Task: estimate the RPBE-D3//r2SCAN+rVV10 result for Si2H6 on dehydrated amorphous SiO2 with strained, exposed Si and 1.4 free OH/nm² (intact molecule, surface coverage 0.69 nm^-2) (remark: the same calculation in r2SCAN+rVV10 missed its lab check; one small patch, and a learned potential made the glass; the surface is metastable, as it has a lower form; at best metastable, as a reacted form is lower in r2SCAN+rVV10).
Answer: binding energy to the surface (negative if bound) -0.47 eV

Task: estimate the rev-vdW-DF2//r2SCAN+rVV10 result for CN adsorbed on hydroxylated α-Al2O3(0001), with 15.3 bridging OH per nm² (coverage 0.73 per nm², intact) (remark: not checked against measurements).
Answer: binding energy to the surface (negative if bound) -1.18 eV

Task: estimate the RPA+rSE@PBEsol//r2SCAN+rVV10 result for EtSH adsorbed on bare Si(100), with buckled dimers (p(2×2)) (intact molecule, surface coverage 0.85 nm^-2) (remark: the same calculation in CCSD(T)-corrected RPA+rSE missed its lab check; at best metastable, as a reacted form is lower in r2SCAN+rVV10).
Answer: binding energy to the surface (negative if bound) -1.27 eV

Task: estimate the rev-vdW-DF2//r2SCAN+rVV10 result for HF adsorbed on hydroxylated m-HfO2(-111), 2.3 terminal + 2.3 bridging OH nm⁻² (intact molecule, surface coverage 0.76 nm^-2) (remark: not checked against measurements; at best metastable, as a reacted form is lower in r2SCAN+rVV10).
Answer: binding energy to the surface (negative if bound) -0.61 eV